DFT results

GaAl3P3As (space group R3m) / DFT-PBEsol / hole effective mass (harmonic mean over directions) 0.283 m_e / shear modulus (VRH average) 45.46 GPa / E_Hill 115.2 GPa / elastic constant C11 151.6 GPa / elastic constant C12 52.38 GPa
Mg3Zn4Te7 (space group Cm) / DFT (LDA) / hole effective mass (harmonic mean over directions) 0.260 m_e
Hf3PtSe8 (space group P-1), P-1 order / BEEF-vdW (remark: doubtful: the gap is so narrow that the bands may be inverted) / hole effective mass (harmonic mean over directions) 0.288 m_e
C20H8N2S4 (space group P21) / optPBE-vdW / hole effective mass (harmonic mean over directions) 4.570 m_e
Ca2TiSnO6 (space group Fm-3m), on the lattice of Pb2TiSnO6 / DFT-r2SCAN (remark: doubtful) / hole effective mass (harmonic mean over directions) 1.165 m_e
C3H3N7S3 (space group P-1) / r²SCAN+D4 (remark: doubtful) / hole effective mass (harmonic mean over directions) 4.669 m_e
KVBr6 (space group F-43m) / DFT-r2SCAN (remark: doubtful) / hole effective mass (harmonic mean over directions) 1.180 m_e
C5H8N4O4 (space group Cc), at 2 GPa / r²SCAN+D3(BJ) / hole effective mass (harmonic mean over directions) 2.905 m_e